When Li3MoO3H3 in R3 is calculated with DFT-r2SCAN (remark: doubtful), the direction-averaged hole mass m_h (harmonic mean) is 3.145 m₀.
We ran DFT-HSE06 on Zn3Ga2Se6 in R3 and found that its computed smallest direct gap is 2.237 eV.
When SnPbSeTe in P4/nmm ((001)-plane biaxial strain: +1.5%, cell clamped out of plane) is calculated with rev-vdW-DF2, the half-trace of the in-plane stress tensor (compression negative) is 1.755 GPa.
We ran DFT-HSE06 on Sc3SnC2 in P63/mmc and found that its computed VBM–CBM gap is 0.00 eV.
We ran DFT-HSE06 on Cu2CdGeS2Te2 in Fmm2 (under uniaxial strain of +0.75% in the [001] direction) and found that its computed VBM–CBM gap is 0.84 eV.
When Mg3LaY2Ag3 in Amm2 is calculated with DFT-r2SCAN, the cell volume per atom is 24.3 Å³ per atom.
We ran HSEsol on Sc2TaCo in Imm2 ((010)-plane biaxial strain: +2%, cell clamped out of plane) and found that its DOS near E_F (about ±0.2 eV) is 0.455 states/eV per atom, its average Fermi velocity is 4.521 10⁵ m/s, its strain energy is 12.67 meV per atom and its half-trace of the in-plane stress tensor (compression negative) is 5.513 GPa.
When PbCd2ZnSe4 in Pm (Pm ordering, 46% unlike pairs) is calculated with DFT-HSE06, the cell volume per atom is 29.6 Å³ per atom.
We ran DFT-HSE06 on Zr2CrWTa4C8 in P-1 ((001)-plane biaxial strain: +3%, cell clamped out of plane) and found that its DOS near E_F (about ±0.4 eV) is 0.254 states/eV per atom, its spin polarization around the Fermi energy is -5.41 %, its maximum atom-resolved spin moment is 2.684 μ_B, its strain energy is 44.12 meV per atom and its half-trace of the in-plane stress tensor (compression negative) is 19.63 GPa.
When H4Hg2N2BrCl in Pmm2 (+1.2% biaxial strain in the (001) plane) is calculated with PET-OMAD-S (machine-learned potential), the strain energy is 0.541 meV per atom and the half-trace of the in-plane stress tensor (compression negative) is 0.439 GPa.
We ran DFT-r2SCAN on hexagonal delafossite YCuO2 (remark: doubtful) and found that its direction-averaged hole mass m_h (harmonic mean) is 4.426 m₀.
When Ga2ScB2N5 in R3m is calculated with PET-MAD-S 1.6 (machine-learned potential) (remark: without LO-TO splitting), the highest phonon wavenumber at q = 0 (without LO–TO splitting) is 1189 cm-1.